| crystal | space group | system | functional | remark | result |
|---|---|---|---|---|---|
| reaction BH<sub>3</sub>* → BH<sub>2</sub>* + H* on Ru(0001) precovered with 1.3 hfac per nm² | - | 1.59 nm² cell, hfac: hexafluoroacetylacetonate | RPBE//rev-vdW-DF2 | any barrier to entering the layer is left out | apparent activation energy relative to the gas-phase reactant -2.06 eV |
| rock salt TaC | Fm-3m, No. 225 | beryllium replacing tantalum | RPBE | not checked against measurements | lowest eigenvalue of the elastic dipole tensor (positive for lattice expansion) -6.8 eV; P<sub>2</sub>, elastic dipole tensor eigenvalue with P<sub>1</sub> ≤ P<sub>2</sub> ≤ P<sub>3</sub> (positive for expansion) -6.8 eV; elastic dipole tensor, max. principal value (> 0 for expansion) -3.2 eV |
| Ti replacing Zr in the TiN(001) / a-ZrO<sub>2</sub> / TiN(001) stack with 5.2 O atoms per nm² in excess | - | d = 2.3 Å from the electrode's outermost plane, interface 1, 1 N + 6 O coordination, 8.6×10¹³ cm^-2 | r2SCAN meta-GGA | one site in one model | number of electrons transferred from the defect to the electrode (Bader) -0.03; Ti–O bond length, the shortest bond of the Ti atom 1.800 Å; Bader charge of the Ti atom 2.31 e |
| Al<sub>2</sub>O<sub>3</sub>/In<sub>0.5</sub>Ga<sub>0.5</sub>As(001) stack (As-terminated substrate) | - | As atom (bonded to 1 Ga at 2.48 Å, 1 As at 2.48 Å and 1 In at 2.63 Å; 1.4 Å from the defect's centre; 1.0 Å into the In0.5Ga0.5As from the interface) at an As dangling bond (backed by one As, one Ga and one In) with added F (charge -2; at the interface) in a stack | HSE06 hybrid DFT | one small model of the interface; the alloy is an ordered stand-in; the passivant doesn't stay bonded at the defect; the defect has rebonded away from its first site | q<sub>IAO</sub>(As) in the ground state -0.04 e |